Computed values

Compound  Symmetry  Case  Theory  Remark  E_surf [J m⁻²]
Ru3Ga2Al  #65  (1 0 0)-oriented surface, 4.2 Å thick  AM05  doubtful: it includes the strain energy of another functional's geometry  2.4
MgScGa  #189  (10-10)-oriented surface, 18.1 Å thick  HSE06  doubtful: it includes the strain energy of another functional's geometry  1.5
Pt7Ni2  #162  (11-20)-oriented surface, 7.1 Å thick  HSE06  doubtful: it includes the strain energy of another functional's geometry  2.0
Au4CuGa  Cmmm  (010) surface, 10.9 Å film  vdW-DF3-opt2  doubtful: it includes the strain energy of another functional's geometry  1.0
Ga4AlAs5  Cm  (010) surface, 6.0 Å film  r2SCAN  -  0.8
Ca2ZrO4  #55  (0 1 0)-oriented surface, 9.8 Å thick  HSE06  -  1.1
ReTe2  Pa-3  (001) surface, 9.8 Å film  PBEsol  -  0.7
CsReCl6  #148  (11-20)-oriented surface, 9.3 Å thick  r2SCAN  -  0.1
BaCuSb  #194  (11-20)-oriented surface, 4.5 Å thick  PBEsol  -  0.7
ZrPdIn2  #63  (0 0 1)-oriented surface, 13.9 Å thick  PBEsol  -  1.6
YPdAuIn  #216  (1 1 0)-oriented surface, 7.2 Å thick  vdW-DF3-opt2  doubtful: it includes the strain energy of another functional's geometry  1.1
ZrAuIn  P-62m  (10-10) surface, 6.2 Å film  BEEF-vdW  doubtful: it includes the strain energy of another functional's geometry  1.4
LaRuCo2  R3m  (11-20) surface, 4.1 Å film  r²SCAN+rVV10  doubtful: it includes the strain energy of another functional's geometry  1.9
Pd5Au4Ag2  #2  (0 1 0)-oriented surface, 4.8 Å thick  PBEsol  -  1.6
Mg3Hf3Zr  #176  (0001)-oriented surface, 9.9 Å thick  N12  doubtful: it includes the strain energy of another functional's geometry  1.5
PdAu2Sn4  #12  (0 1 0)-oriented surface, 8.3 Å thick  r²SCAN+SOC  doubtful: it includes the strain energy of another functional's geometry  0.8
Sc2Fe3Al  #194  (10-10)-oriented surface, 8.6 Å thick  r2SCAN  doubtful  1.8
MgScPt  #62  (0 0 1)-oriented surface, 12.4 Å thick  PET-MAD-S 1.6 (machine-learned potential)  -  1.3
Cd4S3Se  Pmn21  (110) surface, 10.9 Å film  r2SCAN  -  0.4
Nb2TiMoC4  I-4m2  (100) surface, 4.4 Å film  PBEsol  -  1.7
SrIrCoB2  I-4m2  (100) surface, 7.5 Å film  HSE12s  doubtful: it includes the strain energy of another functional's geometry  2.1
HfPdCu  I4mm  (110) surface, 7.1 Å film  PBEsol  -  1.8
MgAg8Sn2  C2/m  (110) surface, 3.9 Å film  SevenNet-l3i5 (machine-learned potential)  -  0.7
ZnVO3  #63  (0 1 0)-oriented surface, 20.3 Å thick  r²SCAN+rVV10  doubtful: it includes the strain energy of another functional's geometry  0.9
YZrHCl  R3m  (11-20) surface, 3.5 Å film  optB88-vdW  doubtful: it includes the strain energy of another functional's geometry  1.1
Mg2Y3Sc  #123  (1 0 1)-oriented surface, 7.0 Å thick  PBEsol  doubtful: the cells may differ in a second way, such as a distortion that only some of them made, so their differences needn't come from the stated change  1.1
NbGe  #198  (0 0 1)-oriented surface, 15.3 Å thick  HISS  doubtful: it includes the strain energy of another functional's geometry  2.0
Ti2InN  #194  (11-20)-oriented surface, 4.6 Å thick  HSE06  doubtful: it includes the strain energy of another functional's geometry  1.8
InSbSe2  R-3m  (11-20) surface, 14.6 Å film  PET-OMAD-S (machine-learned potential)  -  0.4
Sc6Sn2O  #164  (0001)-oriented surface, 15.3 Å thick  MACE-MPA-0 (machine-learned potential)  -  1.1
VRhSb  #216  (1 1 0)-oriented surface, 8.5 Å thick  SevenNet-0 (machine-learned potential)  -  1.1
Ru3PtGa4  #166  (10-10)-oriented surface, 6.1 Å thick  PBEsol  -  2.2